hexagonal ordered AlSe$_{0.5}$S$_{0.5}$ in No. 187 by PET-MAD-S 1.6+D3(BJ) (machine-learned potential) (remark: without LO-TO splitting) → highest zone-center phonon frequency 464 cm-1